{"compound": "hexagonal Mg2Zn3Sn", "space_group": "P6_3/mmc", "method": "r2SCAN", "main component V_zz of the EFG tensor at Mg [×10²¹ V/m²]": 0.52, "η_Q(Mg)": 0.00, "magnitude of e²qQ/h at the Mg site [MHz]": 2.51, "highest zero-field quadrupole resonance frequency of the Mg nuclei [MHz]": 0.753, "main component V_zz of the EFG tensor at Zn [×10²¹ V/m²]": 7.60, "η_Q(Zn)": 0.21}
{"compound": "rutile nickel difluoride", "space_group": "P4_2/mnm", "method": "r2SCAN+U shifted to the HSE06 gap", "long-wavelength limit of the optical refractive index n_∞": 1.55, "optical dielectric constant": 2.41, "refractive index at 589 nm": 1.57, "birefringence in the long-wavelength limit": 0.026, "birefringence at a wavelength of 589 nm": 0.026, "V-number": 66, "observed": "refractive index 1.56"}
{"compound": "triclinic Cs2UCl4F2", "space_group": "P-1", "method": "r2SCAN+U", "density of states effective mass for electrons [mₑ]": 26, "CB effective density of states at 300 K [per cm³]": 3.3e+21, "energy separation to the next conduction band of the same spin [eV]": 0.00, "energy separation to the opposite-spin conduction band minimum [eV]": 0.66, "density-of-states mass m_d* for holes [mₑ]": 13, "effective density of states for holes at T = 300 K [per cm³]": 1.2e+21}
{"compound": "orthorhombic NiZrSnS3", "space_group": "Cmcm", "method": "r2SCAN+rVV10", "mean Ni Bader volume [Å3]": 11.6, "mean Zr Bader volume [Å3]": 12.3, "mean Sn Bader volume [Å3]": 22.8, "mean S Bader volume [Å3]": 23.3}